Computed values

HSE03 predicts that SnCdBr6 (P3, #143) has a calculated band gap of 1.29 eV.

SG4 predicts that Nb3Au4 (I4/mmm) has a density of states within about 0.2 eV of the Fermi level of 0.748 states/eV per atom.

r2SCAN+SOC predicts that C12H4At4Se2S4 (P-1) has a density of states within about 0.4 eV of the Fermi level of 0.215 states/eV per atom.

PBEsol predicts that Au3Mn2 (I4/mmm, #139) (+3% (001) biaxial strain) has a magnetic moment of 1.62 μB per atom.

Measurements on unstrained CdSnO3 (ilmenite, R-3) find a band gap of 3.07 eV. HSE06 gives CdSnO3 (R-3) (on the lattice of MgSnO3) a calculated band gap of 3.63 eV.

r2SCAN predicts that Ga2Cd2Y (I4/mmm, #139) has a density of states within about 0.2 eV of the Fermi level of 0.217 states/eV per atom.

r2SCAN gives Hg2MgS3 (Cc, #9) an electron effective mass of 0.14 electron masses.

PBEsol gives VSnSe3Te (C2/m) (on the lattice of VPtSe3Te) a density of states within about 0.4 eV of the Fermi level of 0.618 states/eV per atom, a spin polarisation near the Fermi level of 31.05 % and a largest spin moment on one atom of 0.880 μB.

r2SCAN gives MgCdSSe (R3m, #160) a formation energy of -1.16 eV per atom.

SCAN+rVV10 gives Fe7MnB8 (Cm, #8) (remark: doubtful: it includes the strain energy of another functional's geometry) a formation energy of -0.31 eV per atom.

r2SCAN predicts that Mo7Co6 (R-3m) (+3% uniaxial strain along [1-100]) has a density of states within about 0.4 eV of the Fermi level of 0.976 states/eV per atom, an energy relative to the unstrained cell of 10.31 meV/atom and a uniaxial stress, positive in tension of 8.741 GPa.

LDA gives MgZnSiAl2 (I4mm, #107) a density of states within about 0.2 eV of the Fermi level of 0.311 states/eV per atom.

MACE-MPA-0 (machine-learned potential) gives Pt2SeO (P4/mmm, #123) a bulk modulus of 148 GPa.

r2SCAN predicts that Rh2CrCa (P4/mmm, #123) (remark: doubtful) has an orbital moment of the most magnetic element of 0.012 μB.

PBEsol gives NiCaSi2 (P63/mmc, #194) a volume of 16.8 Å³ per atom.

MACE-MPA-0 (machine-learned potential) gives Zr3Cr2C2N3 (R3m) a formation energy of -0.84 eV per atom.

PBEsol predicts that gallium orthoniobate (Pnc2, #30) (remark: doubtful) has an electron effective mass of 1.47 electron masses.

GFN1-xTB (tight binding) gives SiGe11 (C222, #21) an elastic Debye temperature of 308.2 K.

r2SCAN predicts that manganese fluorotitanate (Fm-3m, #225) (-0.5% (111) biaxial strain) (remark: doubtful) has an electron effective mass of 3.44 electron masses.

HSE06 predicts that Au5Mo (Cmmm, #65) (remark: not the ground state) has a formation energy of 0.23 eV per atom.

PET-OMAD-S (machine-learned potential) gives CrB-type ScSi (Cmcm) a volume of 17.6 Å³ per atom.

EAM (force field) gives CoNiFeCu (Pmm2) (+1.5% biaxial strain in the (001) plane) a volume of 11.6 Å³ per atom.

PBEsol+DMFT gives AuNi4Tb (F-43m, #216) a largest lasting moment of a d shell in the paramagnet of 0.193 μB, a largest instantaneous moment of a d shell of 1.015 μB and a mass enhancement of the quasiparticles of 1.791.

HSE06 gives FeTlAg2S4 (I-4, #82) (same cell size and shape as Ag2TlInS4) a magnetic moment of 0.62 μB per atom.

PBEsol gives BaB2PbO6 (R-3) a formation energy of -2.21 eV per atom.

rVV10 gives carbon diselenide (Pa-3, #205) (remark: without LO-TO splitting) a highest zone-center phonon of 1236 cm⁻¹.

rigid-ion Morse (force field) predicts that titanium orthosilicate (Cmmm, #65) has a shear modulus (Hill average) of 128.7 GPa, a Young's modulus (Hill average) of 332.8 GPa, a Poisson's ratio (Hill average) of 0.293, a longitudinal speed of sound in a polycrystal of 10.31 km/s, a transverse speed of sound in a polycrystal of 5.580 km/s and an elastic Debye temperature of 879.4 K.

MACE-MPA-0 (machine-learned potential) predicts that NbNaTe2 (P-6m2, #187) has a bulk modulus of 45 GPa.

revTPSS gives PdGeS2Se (C2/m, #12) an electron effective mass of 0.39 electron masses.

PBEsol gives Cs2GeCl5Br (I4mm, #107) (uniaxial [001] strain of +3%) an electron effective mass of 0.57 electron masses.

r2SCAN predicts that AlB2-type TaB2 (P6/mmm) (remark: without LO-TO splitting) has a highest zone-center phonon of 808 cm⁻¹.

MACE-MPA-0 (machine-learned potential) predicts that Al4Ru2Ni4Co (P3m1, #156) (shear strain of +2.25% between the [11-20] and [1-100] directions) has an energy relative to the unstrained cell of 1.075 meV/atom and a shear stress of 1.174 GPa.